With r2SCAN+D3(BJ), we obtain for neutral V_F in BSF (space group P2_1/m) (24-atom cell) a net spin magnetization integrated over the cell of 1 Bohr magnetons.
Calculations on Sn_Al in Na2Al2SSe3 (space group C2) (1 in 8) with r2SCAN yield a net spin magnetization integrated over the cell of 1 Bohr magnetons and a largest single-site spin moment (m_max) of 0.190 Bohr magnetons.
Calculations on neutral V_Mn in Mn2Cr3AlSe8 (space group R-3m) (28-atom cell) with mTASK yield a net spin magnetization integrated over the cell of 31 Bohr magnetons and a largest single-site spin moment (m_max) of 4.503 Bohr magnetons.
With PBEsol, we obtain for Nb_W in barium tungstate (space group C2/c) (1 in 4) (remark: doubtful: it relaxed to a cell whose proportions differ from the given one's by over 8%) a net spin magnetization integrated over the cell of 1 Bohr magnetons and a largest single-site spin moment (m_max) of 0.166 Bohr magnetons.
Calculations on neutral V_O (site 4 of 6) in SrLaFeSnO6 (space group Pc) (40-atom cell) with WC (remark: not the ground state) yield a net spin magnetization integrated over the cell of 20 Bohr magnetons and a largest single-site spin moment (m_max) of 3.997 Bohr magnetons.
Calculations on Ir_Si (site 1 of 2) in silica (space group Ibam) (1 in 12) with LAK yield a net spin magnetization integrated over the cell of 1 Bohr magnetons and a largest single-site spin moment (m_max) of 0.659 Bohr magnetons.
With LAK, we obtain for neutral H_i in SrRhO6At (space group P312) (27-atom cell) a net spin magnetization integrated over the cell of 1 Bohr magnetons and a largest single-site spin moment (m_max) of 0.351 Bohr magnetons.
With HSE12s, we obtain for Mn_Co in FeCoNiAl (space group F-43m) (1 in 8) (remark: doubtful) a net spin magnetization integrated over the cell of 44.89 Bohr magnetons.